cubic Ag3NO4 (P-43n)
functional: rSCAN
remark: doubtful: it includes the strain energy of another functional's geometry
ΔH_f: -0.1 eV/atom